First-principles data

Task: estimate the DFT (LDA) result for the (100) surface of Cd2Zn3S2Se3 (Imm2) (4.0 Å film).
Answer: ionization potential (IP) 5.8 eV

Q: What does MS-B86bl give for the orthorhombic Ir$_2$Mo (010) surface (Cmcm) (14.3 Å film) (remark: doubtful: it includes the strain energy of another functional's geometry)?
A: The surface energy γ is 3.5 J/m2.

Q: What does HISS give for tetragonal Ga$_3$InAg$_4$La$_2$ (P-4m2)?
A: The average DOS within approximately ±0.4 eV of the Fermi level is 0.453 states/eV per atom.

Task: estimate the DFT (r2SCAN) result for cubic Co$_2$SiGe$_3$ (Pn-3m).
Answer: average DOS within approximately ±0.4 eV of the Fermi level 0.427 states/eV per atom and energy of mixing ΔE$_{mix}$ (reference states: CoSi$_2$ and CoGe$_2$, both in space group Fm-3m) 35.80 meV per atom

Task: estimate the DFT-PBEsol result for monoclinic Mo$_2$AsS$_2$ (P2$_1$/m).
Answer: computed band-gap energy 0.0 eV

Q: What does hybrid DFT (HSE06) give for the monoclinic VCaAs$_2$O$_8$ (100) surface (C2/m) (12.0 Å film)?
A: The magnetic moment is 0.0 μB per atom.

Task: estimate the DFT (LDA) result for the cubic AlW (001) surface (Fd-3m) (10.9 Å film) (remark: doubtful: it includes the strain energy of another functional's geometry).
Answer: surface energy γ 2.9 J/m2

Task: estimate the PET-OMAD-S (machine-learned potential) result for gallium at the zinc position (Ga$_{\mathrm{Zn}}$) in hexagonal ZnAu$_3$ (P-6m2) (1 in 9).
Answer: substitution energy 0.1 eV

Q: What does DFT-PBEsol give for tetragonal Al$_6$Cu$_2$Ru$_3$Co (I4mm)?
A: The computed band-gap energy is 0.0 eV.

Q: What does r²SCAN+rVV10 give for the orthorhombic Li$_2$KSb (100) surface (Pmmn) (14.2 Å film)?
A: The CBM depth below vacuum is 2.5 eV.

Q: What does OFR2 give for the neutral zinc vacancy (V$_{\mathrm{Zn}}$) in cubic ZnScMg$_2$ (F-43m) (32-atom cell, from the pure elements) (remark: doubtful)?
A: The formation enthalpy is 1.9 eV.

Task: estimate the HSEsol result for W substituting for Sc in Sc3RuGa3Ge2 (P31m) (1 in 9).
Answer: average DOS within approximately ±0.4 eV of the Fermi level 0.203 states/eV per atom

Task: estimate the DFT (r2SCAN) result for hafnium at the zirconium position (Hf$_{\mathrm{Zr}}$) (site 3 of 5) in tetragonal Zn$_3$Zr$_{12}$Sc (P4/mmm) (1 in 24).
Answer: average DOS within approximately ±0.4 eV of the Fermi level 1.000 states/eV per atom

Q: What does DFT (LDA) give for NaCl-type CaSe?
A: The cell volume per atom is 24 Å³/atom.

Q: What does MACE-MPA-0 (machine-learned potential) give for a neutral Pd-on-Ru antisite in Nb2RuPd5 (Pbam) (32-atom cell, from the pure elements)?
A: The formation enthalpy is 0.4 eV.

Q: What does hybrid DFT (HSE06) give for gallium at the cadmium position (Ga$_{\mathrm{Cd}}$) in rhombohedral Zn$_3$CdTe$_4$ (R3m) (1 in 4)?
A: The computed largest energy gap near the Fermi level is 1.262 eV and the computed electronic gap between occupied and empty levels is 0.000 eV.